DFT results

- monoclinic hafnium dioxide [P2$_1$/c, monoclinic], complex formed by tungsten replacing hafnium and lanthanum replacing hafnium, charge -1, spin 1, about C1 symmetry, nucleus: W with 7 O at 1.97 to 2.21 Å, part of the defect and with the most spin: DD-PBE0 on HSE06 geometries (remark: transition-metal guests' couplings missed their lab check; much of the isotropic part may be the PAW potential's error; the PAW potential made test molecules' isotropic parts too large; the orbital term is left out, and may be large; the isotropic part lacks core polarization) isotropic hyperfine parameter a for ¹⁸³W -196 MHz
- InGaZnO$_4$ (indium gallium zinc oxide) [P2/m, monoclinic], tungsten replacing indium, Ga and Zn ordered in rows, charge +1, spin 1, on the In site with 6 O at a mean 2.19 Å, about C2h symmetry, nucleus: W with 6 O at 2.02 to 2.13 Å, part of the defect and with the most spin: PBEsol on HSE06 geometries (remark: transition-metal guests' couplings missed their lab check; sensitive to the k-mesh; much of the isotropic part may be the PAW potential's error; the PAW potential made test molecules' isotropic parts too large; rough, as it's sensitive to the k-mesh; the orbital term is left out, and may be large; the isotropic part lacks core polarization) isotropic hyperfine parameter a for ¹⁸³W -21.6 MHz